Calculated properties

Task: estimate the r2SCAN result for a Cr dopant on a Ga site in GaN (gallium nitride) (neutral, 3 unpaired electrons).
Answer: off-center displacement of Cr 0.07 Å